First-principles data

1. a-SiO2 with 4.1 surface OH sites per nm², band of the antisymmetric C-H stretch of CH3 bonded to N (the lower in wavenumber of 2 such; 2 modes per cell) at the reacting site before the step O-H* + (O)2Hf(C5H5)(NMe2)* → (O)3Hf(C5H5)* + HNMe2 (earlier: HfCp(NMe2)3 binds at O-H and loses NMe2 as HNMe2, then the grafted group loses NMe2 as HNMe2 to another O-H), supercell cross-section 1.5 nm²: rev-vdW-DF2 (remark: not checked against measurements; one small patch, and a learned potential made the glass) infrared band strength per cell for out-of-plane polarisation 26 km/mol
2. β-phase Si3N4 (0001) surface with areal densities of 6.0 NH2/nm² and 6.0 NH/nm², band of the N-H stretch of hydrogen-bonded NH2 bonded to Hf and Si (the lower in wavenumber of 2 such; one mode per cell) at the reacting site after the step N-HfCl(NH2)2* + NH3 → N-Hf(NH2)3* + HCl (earlier: HfCl4 binds at N-H and loses Cl as HCl, then NH3 replaces the grafted group's Cl with NH2, releasing HCl (twice)), supercell cross-section 1.5 nm²: DFT (PBEsol) (remark: not checked against measurements; the product may have lower forms) infrared band strength per cell for out-of-plane polarisation 17 km/mol
3. clean Cu(110) surface, band of the rock of CH3 bonded to Si (mixed with the antisymmetric Si-C stretch of CH3 bonded to Si; the lower in wavenumber of 2 such; 4 modes per cell) at the reacting site after the step SiMe3(NMe2) → SiMe3* + NMe2*, supercell cross-section 1.1 nm²: r2SCAN+rVV10 (remark: not checked against measurements; the product may have lower forms) infrared band strength per cell for out-of-plane polarisation 0.8 km/mol
4. clean monoclinic HfO2(-111) surface, band of the Hf-Cl stretch of Cl bonded to Hf (one mode per cell) at the reacting site after the step MoCl5 → MoCl4* + Cl*, supercell cross-section 1.3 nm²: rev-vdW-DF2 (remark: not checked against measurements; the product may have lower forms; less sure, as it couples to atoms that were held) infrared band strength per cell for out-of-plane polarisation 15 km/mol
5. clean Ru(0001) surface, band of the bend of CH bonded to two C, Pt and Ru (the 6th highest in wavenumber of 8 such; one mode per cell) at the reacting site after the step Pt(MeCp)Me3 → C9H15Pt* + H* (Pt(MeCp)Me3 dissociates at a C-H bond of the ring's methyl), supercell cross-section 1.0 nm²: DFT (PBEsol) (remark: not checked against measurements; the product may have lower forms) infrared band strength per cell for out-of-plane polarisation 0.0 km/mol
6. H-passivated Si(100)-2×1 surface made up of H–Si–Si–H dimers, band of the C-C stretch of CH3 bonded to C (mixed with the N-C stretch of CH2 bonded to C and N; Si-N stretch of N bonded to two C and Si; the lower in wavenumber of 2 such; one mode per cell) at the reacting site after the step Si-H* + Hf(NEtMe)4 → Si-NEtMe* + HfH(NEtMe)3, supercell cross-section 1.2 nm²: DFT (PBEsol) (remark: not checked against measurements; the product may have lower forms; rough, from few k-points) IR band intensity per simulation cell (sum over both field directions parallel to the surface) 33 km/mol
7. adsorbate-free amorphous InGaZnO4, band of the antisymmetric Al-C stretch of CH3 bonded to Al (mixed with the skeletal bend at Al bonded to two C and two O; one mode per cell) at the reacting site before the step AlMe2* → AlMe* + Me* (earlier: AlMe3 monomer dissociates at its bond to Me), supercell cross-section 1.2 nm²: DFT (PBEsol) (remark: not checked against measurements; one small patch, and a learned potential made the glass; rough, from few k-points) IR band intensity per simulation cell (sum over both field directions parallel to the surface) 230 km/mol
8. hydroxylated α-Al2O3(0001) slab bearing 15.3 bridging OH per square nanometer of surface, band of the symmetric Al-O stretch of OH bonded to two Al (one mode per cell) at the reacting site after the step O-H* + (O)2HfCl2* → (O)3HfCl* + HCl (earlier: HfCl4 binds at O-H and loses Cl as HCl, then the grafted group loses Cl as HCl to another O-H), supercell cross-section 1.4 nm²: DFT (PBEsol) (remark: not checked against measurements; the product may have lower forms; less sure, as it couples to atoms that were held; rough, from few k-points) IR band intensity per simulation cell (sum over both field directions parallel to the surface) 4.6 km/mol
9. AlN(10-10), with one OH on each top Al and one H on each top N, band of the bend of OH bonded to Al (mixed with the Al-O stretch of OH bonded to Al; 4 modes per cell) at the reacting site before the step O-H* + HfCl4 → O-HfCl3* + HCl, 0.9 nm² cell: rev-vdW-DF2 (remark: not checked against measurements) infrared band strength per cell for out-of-plane polarisation 78 km/mol
10. Ge(100)-2×1 saturated with one SH and one H per dimer (SH groups aligned on one side of the row), band of the antisymmetric C-H stretch of CH3 bonded to N (the lower in wavenumber of 2 such; 9 modes per cell) at the reacting site after the step S-H* + Hf(NMe2)4 → S-Hf(NMe2)3* + HNMe2, supercell cross-section 1.3 nm²: DFT (PBEsol) (remark: not checked against measurements; the product may have lower forms) infrared band strength per cell for out-of-plane polarisation 110 km/mol